Calculated properties

Within r2SCAN meta-GGA, the yttrium zirconium oxide Y2ZrO5 (Pnma) is found to have an Y root mean square displacement (1D RMSD) at 298 K of 0.061 Å, a Zr root mean square displacement (1D RMSD) at 298 K of 0.053 Å and an O root mean square displacement (1D RMSD) at 298 K of 0.070 Å.

Electrons in bixbyite In2O3 (Ia-3) was studied in r²SCAN + spin-orbit coupling, where its thermoelectric power at 600 K and a carrier density of 1e+18 cm⁻³ equals -381 uV/K, its thermoelectric power at 600 K and a carrier density of 1e+19 cm⁻³ equals -193 uV/K and its thermoelectric power at 600 K and a carrier density of 1e+20 cm⁻³ equals -61 uV/K.

Within r2SCAN meta-GGA, Li6PS5I (Cc) is found to have a vibrational free energy at 50 K of 49 meV/atom, a vibrational free energy at 100 K of 46 meV/atom, a vibrational free energy at 200 K of 32 meV/atom, a vibrational free energy at 298 K of 9 meV/atom, a vibrational free energy at 600 K of -100 meV/atom and a vibrational free energy at 1000 K of -302 meV/atom.

Within r2SCAN meta-GGA, α-ZrSi (Pnma) is found to have an electron–phonon mass-enhancement parameter λ of 0.15, a percentage of the electron-phonon coupling constant λ from the three lowest branches of 15 %, a T_c of 0.00 K, a superconducting critical temperature T_c (anisotropic calculation) of 0.00 K, a phonon-enhanced Sommerfeld coefficient of 1.2 mJ/(K² mol of formula units) and a N(E_F) for both spins of 0.22 per eV per atom.

Electrons in Ba2MgSeO6 (Fm-3m) was studied in HSE06 + spin-orbit coupling, where its thermoelectric power at 900 K and a carrier density of 1e+18 cm⁻³ equals -501 uV/K, its thermoelectric power at 900 K and a carrier density of 1e+19 cm⁻³ equals -306 uV/K and its thermoelectric power at 900 K and a carrier density of 1e+20 cm⁻³ equals -131 uV/K.

Within r²SCAN + spin-orbit coupling, valence-band holes in barium magnesium gallium phosphide Ba2MgGa2P4 (C2/m) (remark: The undoped crystal's own electrons and holes change the coefficient by 10 μV/K or more up to 10¹⁹ per cm³ at 600 K and up to 10²⁰ at 900 K, and the second set's often at heavier doping and lower temperature too. Those values, of which some even have their sign reversed, hang on the gap, and on giving electrons and holes the same relaxation time. r2SCAN usually makes a gap too narrow. HSE06 gives these bands a gap of 0.91 eV) is found to have a maximum S²σ/τ at 300 K of 23 ×10¹⁰ W/(m K² s), a maximum S²σ/τ at 600 K of 45 ×10¹⁰ W/(m K² s) and a maximum S²σ/τ at 900 K of 64 ×10¹⁰ W/(m K² s).

Within r²SCAN+U, Rb2NaCoF6 (Immm) is found to have a phonon cut-off frequency ν_max of 544 cm-1, a highest LO phonon frequency at Γ of 544 cm-1, a phonon band centre of 219 cm-1, a first-moment Debye temperature of 419 K, a maximum phonon gap width Δω_max of 52 cm-1 and a zero-point energy correction of 40.6 meV/atom.

Within r2SCAN meta-GGA, the strontium aluminum sulfide SrAl2S4 (Fddd) is found to have a volume per atom of 23.5 A^3/atom.